Computed values

harmonic transition-state theory on r2SCAN+rVV10//rev-vdW-DF2 predicts that the reaction CH3CHCH2* → CH2CHCH2* + H* on Si-terminated IrSi(011) (axes b < a < c) precovered with 15.3 Si per nm² (1.57 nm² cell) (remark: the same calculation in rev-vdW-DF2 missed its lab check on clean surfaces' barriers; the surface itself rearranges; an adsorbed state may be short-lived; the barrier may be too high, as the path starts above the reactants' lowest state; the layer is metastable) has a log10 of the backward rate constant in s⁻¹ (300 °C, per site at unit coverages) of -2.2.
ωB97M-V//ωB97X-D3(BJ) gives the vapor-phase conversion of GeH4 and CF3 into GeH3 and CHF3 by an abstraction mechanism (remark: this method missed its lab check on activation energies) an activation enthalpy at 298 K (from separated reactants, doublet path) of 8.8 kJ/mol.